Simulation summary

| formula | case | theory | remark | result |
|---|---|---|---|---|
| α-cristobalite SiO₂(101) with a single-silanol density of 4.9 nm⁻² | band of the C-C stretch of CH2 bonded to C and Si (mixed with the rock of CH3 bonded to C; C-C stretch of CH3 bonded to C; the lower in wavenumber of 2 such; one mode per cell) at the reacting site after the step O-H* + Si(nPr)(OMe)3 → O-Si(nPr)(OMe)2* + MeOH, A_cell = 1.6 nm² | r2SCAN+rVV10 | the product may have lower forms | mean length of the stretching bonds 1.538 Å; Cartesian force constant between the bond's two atoms (along the bond) 16.3 eV/Å²; share of the named motion in the band 24 % |
| bare a-InGaZnO₄ | Zn atom (bonded to 2 Cl, and to 2 O of the surface) of intact adsorbed ZnCl2, surface concentration Γ = 0.86 nm⁻² | PBEsol ΔSCF on r2SCAN+rVV10 geometries | its lab check passed, but had no case like this; one small patch, and a learned potential made the glass | core-level Zn 2p3/2 binding-energy shift (relative to the substrate's own line) 1.18 eV |
| pristine Ru(0001) | F atom (bonded to 3 Ru of the surface) of reacted SF4 (split into F3S (on Ru) and F (on Ru)), surface concentration Γ = 0.99 nm⁻² | r2SCAN+rVV10 | other products may be lower | shortest bond length F-Ru (to the surface) 2.22 Å; longest bond length F-Ru (to the surface) 2.25 Å; height above the adsorbate-free surface's top heavy atom 1.6 Å |
| H-terminated Si(100)-(2×1), one H per dimer atom | etch step (*Si)2(*SiH)SiH + H2O(g) + H2O(g) → (*Si)(*SiH)SiH(OH) + *SiH + H2O(g) (H2O breaking the Si-Si back bond, with a second H2O as the proton's relay), A = 1.18 nm² per surface cell | ωB97M-V//r2SCAN+rVV10 with a CCSD(T) cluster correction | not checked against measurements | co-adsorption energy of both molecules before reaction (negative if bound) -0.63 eV; reaction energy (from the separated reactants to the separated products) -0.01 eV; reaction energy (from the separated reactants to the adsorbed products, before desorption) -0.40 eV; desorption energy of the gaseous product 0.39 eV |
| Pca2_1 HfO₂ (101) slab in vacuum (8 cation layers) | polar axis ∥ c, double-sided H₂O adsorption at 4 per 36 Å² per face | one-shot HSE06 on r2SCAN+rVV10 orbitals and geometries | not checked against measurements; includes the effect of the field from its faces' net charge; it may have no barrier to the lower form; only metastable | excess energy per surface area (mean of both faces, relative to the crystal and free H2O at 0 K) -0.180 J/m²; energy relative to the bulk monoclinic (P21/c) phase and free H2O at 0 K 20.6 meV per cation |
| bare Mo(110) surface | reaction Ru(EtCp)2 → C14H17Ru* + H* (by C-H scission; Ru(EtCp)2 = bis(ethylcyclopentadienyl)ruthenium) at a full inhibitor layer of trimethoxy(propyl)silane (bound by Si(nPr)(OMe)3 → SiC5H13O2* + CH2O* + ½ H2; 2.0 per nm²), at a gas pressure of 10 Pa, in a 1.54 nm² simulation cell | transition-state theory on optB88-vdW//r2SCAN+rVV10 | not checked against measurements; an unconfirmed saddle; assumes that the H is carried off; with estimated vibrations | log10 of the net rate per site in s⁻¹, ignoring competing reactions (150 °C) -1.7; log10 of the net rate per site in s⁻¹, ignoring competing reactions (250 °C) -1.7; log10 of the net rate per site in s⁻¹, ignoring competing reactions (350 °C) -1.6 |